Computed values

clean Mo(110) surface, reaction Hf(NMe2)4 → C8H23HfN4* + H* (by C-H scission; Hf(NMe2)4 = tetrakis(dimethylamido)hafnium) at a full inhibitor layer of pyridine (bound by pyridine → C5H4N* + ½ H2; 4.6 per nm²), less one molecule per cell,, 1.54 nm² supercell, gas pressure 10 Pa by transition-state theory on optB88-vdW//r2SCAN+rVV10 (remark: not checked against measurements; assumes that the H is carried off; with estimated vibrations) -> log10 of the site-normalised net rate (s⁻¹) at 150 °C, parallel reactions not considered -6.3, log10 of the site-normalised net rate (s⁻¹) at 250 °C, parallel reactions not considered -6.3, log10 of the site-normalised net rate (s⁻¹) at 350 °C, parallel reactions not considered -6.3
a-Ta2O5 with a surface OH coverage of 4.7 per nm², reaction SiMe3(NMe2) → SiC5H15N(H)* (in which the surface's O-H bond parts, with what it took from the surface in brackets; SiMe3(NMe2) = (dimethylamino)trimethylsilane), 1.27 nm² supercell, gas pressure 10 Pa by transition-state theory on ωB97M-V//r2SCAN+rVV10 (remark: r2SCAN+rVV10 missed its lab check on sticking probabilities; no saddle was found; one patch of a glass that a learned potential made; the product can fall back, so it assumes a further step that takes 1 s; the slab has a lower form) -> log10 of the site-normalised net rate (s⁻¹) at 150 °C, parallel reactions not considered 1.0, log10 of the site-normalised net rate (s⁻¹) at 250 °C, parallel reactions not considered -1.9, log10 of the site-normalised net rate (s⁻¹) at 350 °C, parallel reactions not considered -3.9, log10 of the site-normalised net rate (s⁻¹) at 450 °C, parallel reactions not considered -5.3